Simulation summary

[r2SCAN] single Mo impurity in hydrogenated a-SiC with 42% H, charge state +1, EF at midgap, averaged over the lowest-energy site of each cell (remark: not checked against measurements; the glass is a bond-switching model): solution energy (against bulk Mo) = 3.34 eV, solution energy (against a free Mo atom) = -2.27 eV
[optB86b-vdW on r²SCAN geometries] trigonal tantalum hemicarbide (Ta2C) in P-3m1, tungsten dopant on a tantalum site, element-rich limits at μi = μi(pure element) or where a vacancy formation energy reaches zero, other compounds neglected (remark: not checked against measurements): solution energy (Ta-rich, W from bulk W) = 0.79 eV, solution energy (C-rich, W from bulk W) = -0.21 eV
[PBEsol on r²SCAN geometries] an extra Cu atom in amorphous MgAl2O4, charge +1, Fermi level at mid-gap, mean over cells' lowest sites (remark: not checked against measurements; a learned potential made the glass): solution energy (against bulk Cu) = 1.16 eV, solution energy (against a free Cu atom) = -2.92 eV
[RPBE on r²SCAN geometries] TiSi2 in Fddd, Co on Ti's site, rich limits set by the pure elements or spontaneous vacancies, ignoring other compounds (remark: not checked against measurements): solution energy (Ti-rich, Co from bulk Co) = 1.70 eV, solution energy (Si-rich, Co from bulk Co) = 0.15 eV
[PBEsol on r²SCAN geometries] NiSi in Pnma, Mo on Si's site (remark: not checked against measurements): solution energy (against bulk Mo and bulk Si) = 3.00 eV
[DD-PBE0 on r²SCAN geometries] an extra Ge atom in amorphous Al2O3, charge 0, mean over cells' lowest sites (remark: not checked against measurements; a learned potential made the glass): solution energy (against a free Ge atom) = -0.75 eV
[RPBE on rescaled r²SCAN geometries] IrAl in Pm-3m, interstitial S, most stable site, S next to 2 Al and 3 Ir, S taken from S2 gas (remark: not checked against measurements; the real crystal is probably full of vacancies, unlike this ideal one; the small cell strains the interstitial, raising its energy): solution energy (without zero-point energy) = 5.68 eV, solution energy (with zero-point energy from r2SCAN) = 5.73 eV
[PBEsol on r²SCAN geometries] nickel interstitial in amorphous SiO2, charge state +2, EF at midgap, averaged over the lowest-energy site of each cell (remark: not checked against measurements; a learned potential made the glass): solution energy (against bulk Ni) = 5.06 eV, solution energy (against a free Ni atom) = -0.40 eV
[r2SCAN] HfB2 in P6/mmm, Ru on Hf's site, rich limits set by the pure elements or spontaneous vacancies, ignoring other compounds (remark: not checked against measurements; may not be converged with the cell's size): solution energy (Hf-rich, Ru from bulk Ru) = 4.65 eV, solution energy (B-rich, Ru from bulk Ru) = 1.44 eV
[DD-PBE0 on r²SCAN geometries] an extra K atom in amorphous Ta2O5, charge +1, Fermi level at mid-gap, mean over cells' lowest sites (remark: not checked against measurements; a learned potential made the glass): solution energy (against a free K atom) = -4.04 eV
[r2SCAN] cubic tantalum carbide (TaC) in Fm-3m, bound B–vacancy pair, with the vacancy on the Ta site,, 3 C around B, vacancy creation plus B insertion, α-boron and elemental Ta reservoirs (remark: not checked against measurements): solution energy (without zero-point energy) = 4.15 eV
[HSE06 on r²SCAN geometries] interstitial Zn in a-SiN:H with 20 at.% H, charge state +1, EF at midgap, averaged over the lowest-energy site of each cell (remark: not checked against measurements; the glass is a bond-switching model; the guest binds to a flaw of the glass in some cells): solution energy (against a free Zn atom) = 0.78 eV
[RPBE on r²SCAN geometries] MoSi2 in I4/mmm, Na on Si's site, rich limits set by the pure elements or spontaneous vacancies, ignoring other compounds (remark: not checked against measurements; may not be converged with the cell's size): solution energy (Mo-rich, Na from bulk Na) = 2.71 eV, solution energy (Si-rich, Na from bulk Na) = 3.40 eV
[PBEsol on r²SCAN geometries] RuAl in Pm-3m, Mg on Ru's site (remark: not checked against measurements): solution energy (against bulk Mg and bulk Ru) = 0.86 eV
[rev-vdW-DF2 on r²SCAN+rVV10 geometries] sp²-bonded amorphous BN, one Cl2 molecule, min.-energy site, 1 cell, d(center–nearest atom) = 3.02 Å in pristine glass, min. contact d(Cl···N) = 2.34 Å (remark: not checked against measurements; the glass is a bond-switching model; for the intact gas, which may also react with the glass): solution energy (from the free gas, negative if bound) = -0.83 eV
[PBE0-D3(BJ) on r²SCAN+rVV10 geometries] methylated silica glass (SiCOH) with three Si atoms for every two methyl groups (simulation cell Si27C18O45H54), one HF molecule, min.-energy site, 1 cell, d(center–nearest atom) = 2.61 Å in pristine glass, min. contact d(H···O) = 1.69 Å (remark: not checked against measurements; the glass is a bond-switching model): solution energy (from the free gas, negative if bound) = -0.46 eV
[PBEsol on r²SCAN geometries] an extra Na atom in amorphous W4N, relaxed from the largest voids, mean over sites (remark: not checked against measurements; a learned potential made the glass; the glass settled further at some sites): solution energy (against bulk Na) = 2.69 eV
[rev-vdW-DF2 on r²SCAN+rVV10 geometries] amorphous SiO2 (densified), one triplet O2 molecule, energetically preferred site in one glass model, centered 2.8 Å from the nearest atom of the unperturbed network, closest approach O–O at 2.69 Å (remark: not checked against measurements; the glass is a bond-switching model; the search can miss sites where the gas takes an electron or reacts): solution energy (from the free gas, negative if bound) = -0.01 eV
[optB86b-vdW on r²SCAN geometries] TiAlN2 in I41/amd, interstitial Ag, an ordered alloy (remark: not checked against measurements): solution energy (against bulk Ag) = 11.50 eV
[optB86b-vdW on r²SCAN geometries] trigonal diniobium nitride (Nb2N) in P-31m, silver dopant on a niobium site (remark: not checked against measurements): solution energy (against bulk Ag and bulk Nb) = 3.26 eV
[r²SCAN on r²SCAN+rVV10 geometries] hydrogenated amorphous silicon carbide (SiC:H) with 42% H (modelled as Si40C44H60), one CO2 molecule, at one cell's lowest site, centred 2.25 Å from the nearest atom of the undisturbed glass, closest contact O to H 2.35 Å (remark: not checked against measurements; the glass is a bond-switching model; for the intact gas, which may also react with the glass): solution energy (from the free gas, negative if bound) = 0.13 eV
[DD-PBE0 on r²SCAN geometries] extra Sb atom in amorphous fluorosilicate glass (SiOF) with 7% F, total cell charge 0, mean over cells of the lowest-energy site (remark: not checked against measurements; the glass is a bond-switching model): solution energy (against a free Sb atom) = 0.40 eV
[r2SCAN] rubidium interstitial in amorphous Si3N4, charge state +1, EF at midgap, averaged over the lowest-energy site of each cell (remark: not checked against measurements; a learned potential made the glass; the guest binds to a flaw of the glass in some cells; the glass settled further in some cells): solution energy (against bulk Rb) = -0.07 eV, solution energy (against a free Rb atom) = -0.81 eV
[DD-PBE0 on r²SCAN geometries] an extra Au atom in amorphous As2Se3, charge +3, Fermi level at mid-gap, mean over cells' lowest sites (remark: not checked against measurements; a learned potential made the glass; the guest binds to a flaw of the glass in some cells): solution energy (against a free Au atom) = -1.04 eV